Calculated properties

Formula	Space group	Case	Functional	Lowest direct r2SCAN+G0W0 bandgap [eV]	Lowest direct bandgap relative to the fundamental bandgap (one-shot GW from r2SCAN) [eV]
As4Hf2O13	P2_1	start: r²SCAN	G0W0 from r²SCAN	5.71	0.05